Simulation summary

Co(CH₃N(CH₃)CH₂CHN(CH₃)CH₃)Cl₂ on Co(0001) / rev-vdW-DF2 (remark: some starts fell apart, so it may be short-lived) / C–C bond distance in the adsorbate: 1.53 Å / longest cobalt-chlorine bond length in the adsorbate: 2.33 Å